Computed values

HSE06 on r2SCAN geometries run on a-InGaZnO4 obtained at a quenching rate of 270 K ps⁻¹, O atom (bonded to 1 Ga and 2 Zn; to 1 Ga and 3 Zn without the defect; 3.72 Å from the defect) at interstitial H (charge -1; as a hydroxyl; nearest metals Zn at 2.1 Å, Ga at 2.3 Å, Ga at 2.5 Å, In at 2.9 Å and In at 3.2 Å) (remark: such values missed their lab check; a learned potential made the glass; metals trap two of the electrons, and in HSE06 such forms are almost never as stable as charge +1; includes a lasting rearrangement of the glass) finished: ¹⁷O quadrupole coupling C_Q (eQV_zz/h) = 4.75 MHz